Simulation summary

formula & space group & case & theory & remark & result \\
\hline
Ba$_{2}$Nb$_{2}$O$_{7}$ & Cmcm, orthorhombic & - & r²SCANh & - & net magnetic moment μ 0.00 μB per atom \\
Cu$_{6}$Au$_{5}$Si & Immm, orthorhombic & - & r2SCAN meta-GGA & - & formation enthalpy -0.02 eV/atom \\
Ge$_{2}$Te$_{3}$ & P1, triclinic & - & r²SCAN+D4 & - & theoretical density 4.87 g/cm3; energy relative to competing phases 5 meV atom⁻¹ \\
LaMg$_{5}$Ga$_{2}$ & Immm, orthorhombic & - & r2SCAN meta-GGA & - & volume per atom 23.1 Å³ per atom \\
TiGe2O6 & P42/mnm & - & Boltzmann equation in r²SCAN & - & coherence fraction κ$_{C}$/(κ$_{P}$ + κ$_{C}$) at 300 K from r2SCAN BTE calculations 4.33 %; ratio of κ$_{L}$ in the most conductive direction to that in the least conductive at 300 K (Boltzmann transport, r²SCAN) 1.26; r2SCAN phonon thermal conductivity κ$_{ph}$ in the direction of poorest heat conduction at 300 K 15.9 W/(m K); average phonon linewidth-to-frequency ratio at 300 K from the Boltzmann transport equation with r2SCAN 1.66 %; directionally averaged lattice thermal conductivity κ$_{L}$ at 300 K from the r2SCAN phonon BTE 17.33 W/(m K) \\
Fe$_{3}$Al$_{13}$(40$\bar{4}$1) surface & R3c, rhombohedral & spin-paired calculation & r2SCAN meta-GGA & - & surface energy 1.51 J/m² \\
Ca$_{3}$Zr$_{2}$O$_{7}$ & Cmcm, orthorhombic & - & PBE0 & without LO-TO splitting & ω$_{max}$(Γ) 797 cm-1 \\
Cu$_{2}$MgO$_{4}$(105) surface & I4$_{1}$/amd, tetragonal & - & r²SCAN+U & may be polar & surface energy 1.04 J/m² \\
BiCo$_{2}$BP$_{2}$O$_{10}$ & P2$_{1}$/m, monoclinic & - & r²SCAN+U & - & computed E$_{g}$^dir 3.85 eV; computed E$_{gap}$ with SO coupling 3.63 eV \\
LiCu$_{2}$SbS$_{4}$ & I$\bar{4}$2m, tetragonal & - & HSE06 hybrid DFT & - & net magnetic moment μ 0.00 μB per atom \\
kesterite Cu$_{2}$BeSnSe$_{4}$ & - & - & HSE06 hybrid DFT & - & computed E$_{g}$^dir 1.30 eV; computed E$_{gap}$ with SO coupling 1.23 eV; theoretical density 5.45 g/cm3; energy relative to competing phases -3 meV atom⁻¹ \\
MgSn$_{2}$As$_{2}$ & Cmc2$_{1}$, orthorhombic & - & r²SCAN+rVV10 & - & bulk modulus B$_{0}$ 38 GPa \\
Rb$_{2}$GeTeO$_{6}$ & R3, rhombohedral & - & G0W0 with spin-orbit coupling & - & computed band-gap energy 5.59 eV \\
CaIrSn & P4/nmm, tetragonal & - & r²SCAN+rVV10 & - & bulk modulus B$_{0}$ 76 GPa \\
Sc$_{4}$ZnGa$_{3}$ & R$\bar{3}$m, rhombohedral & - & r2SCAN meta-GGA & - & net magnetic moment μ 0.00 μB per atom \\
Y$_{2}$Ga & Pnma, orthorhombic & - & r²SCAN+rVV10 & - & formation enthalpy -0.52 eV/atom \\
AsIO$_{5}$(021) surface & C2/c, monoclinic & - & r2SCAN meta-GGA & - & surface energy 0.25 J/m² \\
MgZr$_{3}$C$_{2}$ & P6$_{3}$/mmc, hexagonal & - & r2SCAN meta-GGA & - & λ × mean-squared phonon energy from r2SCAN (SOC correction included, if any) 208 meV²; logarithmic average phonon frequency ω$_{log}$ in r2SCAN, including any spin-orbit correction 21.3 meV; J$_{d}$ (clean limit) 0.00 MA/cm² \\
Ni$_{3}$Sn & P6$_{3}$/mmc, hexagonal & - & DFT (PBEsol) & - & G-modulus 75 GPa; elastic modulus 200 GPa \\
Cu$_{3}$VSe$_{4}$ & P$\bar{4}$3m, cubic & - & strained cells' stresses (r²SCAN+rVV10) & - & P-wave modulus M as provided to AMSET 75 GPa \\
Cu$_{2}$Zn$_{3}$(AsO$_{4}$)$_{4}$ & P1, triclinic & - & r²SCAN+U & - & net magnetic moment μ 0.00 μB per atom \\
BaNb2O6 & Pbam & - & r2SCAN meta-GGA & - & G-modulus 61 GPa; elastic modulus 158 GPa \\
CaInN & P4/nmm & - & r²SCAN+rVV10 & - & formation enthalpy -0.73 eV/atom \\
GSO (Gd$_{2}$SiO$_{5}$) & - & - & r²SCAN with the gap of HSE06, with independent particles & - & k$_{film}$(193 nm) 0.00; Re(ñ) of the film at 193 nm 2.20 \\